{"formula": "NaFeO2", "sg": "P41212", "xc": "r2SCAN+U", "shear modulus of elasticity [GPa]": 22, "Young's modulus E [GPa]": 61}
{"formula": "MnHf8Te6", "sg": "Pmmn", "xc": "r2SCAN", "shear modulus of elasticity [GPa]": 40, "Young's modulus E [GPa]": 99}
{"formula": "NaAgGa2O4", "sg": "P-3m1", "xc": "r2SCAN", "shear modulus of elasticity [GPa]": 54, "Young's modulus E [GPa]": 144}
{"formula": "SrCu2O2", "sg": "I41/amd", "xc": "r2SCAN+U", "shear modulus of elasticity [GPa]": 30, "Young's modulus E [GPa]": 82}